First-principles data

Q: What does r2SCAN+rVV10 give for the (110) face of Pb1 S1 Sn1 Te1 [P2₁/m] (11.0 Å film)?
A: The theoretical smallest direct gap is 1.133 eV.

Task: estimate the DFT-r2SCAN result for the (10-10) face of Cr1 N1 Ta1 [P31m] (13.1 Å film) (remark: doubtful).
Answer: magnetic moment 0.39 μB per atom

Task: estimate the DFT-PBEsol result for Ca1 Ir2 O6 [P-31m] (remark: doubtful).
Answer: shear modulus (Hill average) 41.39 GPa, Young's modulus (Hill average) 109.5 GPa, elastic constant C11 221.9 GPa, elastic constant C12 134.2 GPa, elastic constant C13 67.37 GPa and elastic constant C33 91.48 GPa

Task: estimate the MACE-MPA-0 (machine-learned potential) result for O7 S1 Sc4 Sr2 [C2/m].
Answer: shear modulus (Hill average) 61.10 GPa, Young's modulus (Hill average) 156.0 GPa, highest zone-centre vibration of the computed cell 609.0 cm⁻¹, energy of mixing from SrSc2O4 and SrSc2S4 in the Cmcm structure 26.82 meV/atom, Poisson's ratio (Hill average) 0.276 and longitudinal speed of sound in a polycrystal 6.796 km/s

Task: estimate the mBJ result for a Mg-on-Si substitution (Mg_{Si}) in Hf1 O4 Si1 [I4₁/amd] (1 in 6).
Answer: net spin moment of the cell 2 μB and largest spin moment on one atom 0.427 μB

Q: What does DFT-HSE06 give for Ag2 Cd1 S2 Se2 Si1 [Fmm2]?
A: The theoretical band gap is 1.53 eV.

Task: estimate the MS-B86bl result for a Mg-on-Zn substitution (Mg_{Zn}) (site 1 of 2) in Sr1 Zn3 [Pmmn] (8.33% Mg).
Answer: density of states within about 0.4 eV of the Fermi level 0.473 states/eV per atom

Task: estimate the PET-OMat-S (machine-learned potential) result for the (11-20) face of Hf2 S1 [P-3m1] (5.1 Å film).
Answer: surface energy 1.57 J/m²